Computed values

## cubic Ti2MoPd (110) (Fm-3m), 11.0 Å thick
GGA-PBEsol results
electron work function: 4.5 eV

## orthorhombic CdHgZnS3 (Pmm2), neutral H interstitial (H_i), supercell size: 24 atoms
r2SCAN meta-GGA results
greatest distance moved by any host atom: 0.533 Å

## trigonal Rb2HfF6 (rubidium hexafluorohafnate(IV)) (P-3m1), (11-20) face, 6.1 Å thick
r2SCAN meta-GGA results
surface energy γ: 0.3 J m⁻²

## orthorhombic MnFe4Pt3Ni4 (Pmmm), neutral Fe vacancy defect (VFe) (site 1 of 3), supercell size: 48 atoms
r2SCAN meta-GGA results
average outward displacement of the defect's nearest neighbors: -0.018 Å
greatest distance moved by any host atom: 0.147 Å